Computed values

BaWO₄ [C2/c], Zn_W, 1-in-4 replacement by r2SCAN+rVV10 -> total magnetic moment per cell 4 μ_B, largest local spin magnetic moment μ_spin 0.836 μ_B
AgSnBi(101̄1) [R3̄m], thickness t = 11.5 Å by r2SCAN -> mean nearest-neighbour (NN) spacing 2.875 Å, slab thickness between the outermost nuclei 9.945 Å, shortest nearest-neighbor distance 2.789 Å
K₃OBr(100) [P4/mbm], thickness t = 10.9 Å by r2SCAN+D4 -> ionization potential (IP) 1.52 eV
Hf₂NiGeSi(010) [C2/m], thickness t = 7.7 Å by BEEF-vdW (remark: doubtful: it includes the strain energy of another functional's geometry) -> surface energy per unit area 2.29 J m-2
Mn2Pd3Au6 [C2/m] by WC -> net magnetic moment μ 0.79 Bohr magnetons per atom
matlockite-type BaFCl [P4/nmm], (100) surface, 8.7 Å film by HSE06 -> electron affinity (EA) 0.95 eV
MnRh₅In₄ [P4/mmm] by PBEsol -> ΔEf -0.36 eV/atom
beta-GaS [P6₃/mmc], Sb_S, 1-in-16 replacement by TM (remark: doubtful) -> theoretical widest band gap in the vicinity of the Fermi level 1.015 eV [experiment: undoped GaS (P63/mmc): band gap = 2.5 eV]
GdSF [P4/nmm], Va_Gd×, supercell size: 24 atoms, reference: pure elements by SevenNet-0 (machine-learned potential) -> ΔEf 8.74 eV
Sr2Au2Ge3 [Cmcm] by PBEsol (remark: without LO-TO splitting) -> maximum zone-center phonon frequency (no LO-TO splitting) 263 1/cm
LaAl2Si2 [P-3m1], neutral La vacancy, 45-atom cell by r2SCAN+SOC -> DOS near EF (about ±0.4 eV) 0.281 states/eV per atom
Nb₂Co₂SiGe [P4̄m2] by MACE-MPA-0 (machine-learned potential) -> bulk modulus B0 197 GPa
La₂Ni₂Zn [Immm], Va_Zn×, supercell size: 30 atoms, reference: pure elements by r2SCAN -> ΔEf 1.55 eV
CoNiCu₂ [R3̄m] by HISS -> theoretical band-gap energy 0.00 eV
Zr₃Pt₂NiAl₃ [P6̄2m] by MACE-MPA-0 (machine-learned potential) -> ΔEf -0.92 eV/atom
Hf₃TiS₃Se₅ [Pm], isolated sheet, 2 monolayers by HISS -> ionization potential (IP) 6.48 eV
rhombohedral perovskite LaGaO₃ by DD-RSH-CAM -> theoretical widest band gap in the vicinity of the Fermi level 6.712 eV, theoretical energy separation between the highest filled and lowest empty states 6.712 eV [experiment: LaGaO3 (orthorhombic perovskite, Pnma): band gap = 4.4 eV]
PtNi₂Cu₃(010) [Cm], thickness t = 3.9 Å by MACE-MPA-0 (machine-learned potential) -> surface energy per unit area 1.78 J m-2
CdZn2S2Se [R3m], (11-20) surface, 7.9 Å film by LDA -> ionization potential (IP) 6.11 eV
CrRuIrGa(110) [F4̄3m], thickness t = 10.5 Å by PBEsol (remark: not the ground state) -> net magnetic moment μ 0.46 Bohr magnetons per atom
WC-type ZrTe, Se_Te, 1-in-18 replacement by PBEsol -> DOS near EF (about ±0.4 eV) 0.250 states/eV per atom
Nb₄SbSe₈(001) [F4̄3m], thickness t = 5.3 Å by PBEsol -> DOS near EF (about ±0.2 eV) 0.852 states/eV per atom
PbO [P63mc], sheet, 4 layers by HISS (remark: doubtful) -> electron affinity (EA) 2.13 eV
YMoN₃(010) [P2₁/m], thickness t = 3.6 Å by PBEsol -> theoretical band-gap energy 1.45 eV